First-principles data

At the r2SCAN+rVV10 level, AlAsO4 in Cmmm shows a modulus of rigidity of 162 GPa and an E-modulus of 397 GPa.
According to r2SCAN+U, Mg4CuO5 in I4/m, No. 87 has a modulus of rigidity of 110 GPa and an E-modulus of 269 GPa.
At the r2SCAN+rVV10 level, PrC12Br2 in Cmme, No. 67 shows a modulus of rigidity of 64 GPa and an E-modulus of 156 GPa.
According to DFT (r2SCAN), Pb26CsHSe26 in Fm-3m, No. 225 has a modulus of rigidity of 22 GPa and an E-modulus of 57 GPa.
According to DFT (r2SCAN), TaFeRu2 in Fm-3m has a modulus of rigidity of 122 GPa and an E-modulus of 315 GPa.
According to DFT (r2SCAN), NaSr2SO9SeH in P3_121, No. 152 has a modulus of rigidity of 22 GPa and an E-modulus of 58 GPa.
According to DFT (r2SCAN), Sn3GeO8 in P2_1/c, No. 14 has a modulus of rigidity of 107 GPa and an E-modulus of 275 GPa.
At the DFT (r2SCAN) level, Zn2GeSiAs4 in I-4, No. 82 shows a modulus of rigidity of 46 GPa and an E-modulus of 114 GPa.
At the DFT (r2SCAN) level, V3Al2O8 in P4_32_12, No. 96 shows a modulus of rigidity of 76 GPa and an E-modulus of 200 GPa.
According to r2SCAN+U, orthorhombic NiPr2O4 in Cmce, No. 64 has a modulus of rigidity of 74 GPa and an E-modulus of 190 GPa.
At the DFT (r2SCAN) level, Hf4ScN5 in I4/m, No. 87 shows a modulus of rigidity of 179 GPa and an E-modulus of 439 GPa.
At the r2SCAN+rVV10 level, InRbO2 in P3_121, No. 152 shows a modulus of rigidity of 24 GPa and an E-modulus of 64 GPa.